Computed values

bare TiN(100) modified by 3:1 F-for-N replacement (8.4/nm²), recoil ejection of F from the surface, 7.522 eV primary knock-on atom F in the topmost position, 1 F–Ti bond to the slab, directed along the normal toward vacuum, 0.71 nm² cell, 0 K, one simulation; r2SCAN molecular dynamics (remark: the fragment may still share charge with the slab where its flight was stopped); normal translational energy E_n of F at time 6.35 fs: 6.26 eV; normal translational energy E_n of F at time 13.54 fs: 4.59 eV; normal translational energy E_n of F at time 20.4 fs: 3.52 eV; normal translational energy E_n of F at time 29.74 fs: 2.68 eV; normal translational energy E_n of F at time 40.13 fs: 2.20 eV; normal translational energy E_n of F at time 51.31 fs: 1.91 eV